Computed values

Within r2SCAN+rVV10, Ba6 Se5 in C2/m, No. 12 is found to have an average partial charge on barium by Bader partitioning of 1.32 e and an average partial charge on selenium by Bader partitioning of -1.49 e.
Within r²SCAN, Al10 Ce1 Ru2 in Cmcm, No. 63 is found to have a reflectance at 450 nm of 55 %, a reflectance at 550 nm of 57 %, a reflectance at 633 nm of 56 % and a reflectance at 650 nm of 56 %.
Within r²SCAN, Co2 Nb1 Sn2 V1 in Pm, No. 6 is found to have a magnetization M of 0.00 μB/atom.
Within r2SCAN+rVV10, (NH4)2PtCl6 in Fm-3m is found to have a number of electrons in occupied 3p states per Cl atom of 5.4 and a band center ε_3p − E_VBM of occupied Cl states of -1.68 eV.
FrRbTeF6 in P3 was studied in HSE, where its calculated minimum direct band gap equals 6.22 eV, its calculated SOC-corrected band gap equals 5.90 eV and its calculated minimum direct band gap with spin-orbit coupling equals 6.07 eV.
Dy6 O12 Te1 in R-3, No. 148 was studied in HSE (remark: 4f levels left out), where its calculated energy band gap equals 4.59 eV.
Within r²SCAN, Li7US6 in R3 is found to have a magnitude of the U spin magnetic moment with spin-orbit coupling of 1.08 μB.
Within r²SCAN, L21 Co2TiSi is found to have a plasma frequency of 2.99 eV, an rms electron group velocity at EF of 4.48 ×10⁵ m/s, a ρ0λ product of 25.0 ×10⁻¹⁶ Ω m² and a spin polarisation of the current of 100 %.
Within HSE, cavoite (CaV3O7) is found to have a calculated energy band gap of 3.89 eV.
Within r²SCAN, BaSrTaN3 in C2/c is found to have a band gap pressure coefficient of -14.2 meV/GPa, a calculated ∂Eg/∂(ln V) of 1.30 eV, a calculated aV (lowest direct gap) of 1.30 eV and a bulk modulus of 91.9 GPa.
Ge1 O6 Te2 in P21/c, No. 14 was studied in HSE, where its calculated energy band gap equals 5.38 eV.
H7 Na3 Si1 in C2/m, No. 12 was studied in HSE, where its calculated minimum direct band gap equals 4.03 eV and its calculated SOC-corrected band gap equals 3.49 eV.